According to HSE06 on r2SCAN geometries, a Zn atom (neighbours O at 1.82, 1.87 and 2.02 Å; nearest metal Ga at 2.86 Å; 2.08 Å from the defect) at an O vacancy with one H 2.4 Å away (charge 0; as H on metal; the missing O was bonded to 1 Ga and 3 Zn; the metals nearest to the vacant site are Ga at 1.7 Å, Zn at 2.1 Å, Zn at 2.1 Å, Zn at 2.5 Å and Ga at 3.2 Å) in amorphous Ga-Zn-O with Ga:Zn = 1:5 (remark: a learned potential made the glass; this form is never the stable one in HSE06) has a s contribution to the local spin moment in the PAW sphere of -0.001 electrons, a p spin population ρp inside the atom's PAW sphere of 0.010 electrons and a spin-up minus spin-down d occupation in the atom's PAW sphere of 0.012 electrons.